DFT results

- the reaction SiOC(CH3)(CHC(CH3)(O))* → acac* + Si* on Rh(111), acac: acetylacetonate: rev-vdW-DF2 (remark: this method missed its lab check) activation barrier from the adsorbed reactant 0.75 eV
- WOCl$_{4}$/Ru(0001), clean surface, coverage 0.99 per nm², reacted: split into WOCl3 (on Ru) and Cl (on Ru), 1 W-Cl bond opened: r²SCAN+rVV10 net Bader charge on the adsorbate's original atoms -1.10 e, work function change on adsorption 0.02 eV
- gas-phase dissociative electron attachment e⁻ + AlMe2(OAc) → AlMe(OAc)⁻ + CH3: CCSD(T)//ωB97X-D3(BJ) (remark: not checked against measurements) thermochemical threshold energy at 0 K 2.76 eV
- dissociation of adsorbed Al(C$_{2}$H$_{5}$)$_{3}$I into adsorbed Al(C$_{2}$H$_{5}$)$_{2}$I and C$_{2}$H$_{5}$ on the Al-terminated Al$_{3}$Ti(110) surface: RPBE//rev-vdW-DF2 (remark: this method puts whole depositions too far uphill) reaction energy (each species adsorbed separately) -0.26 eV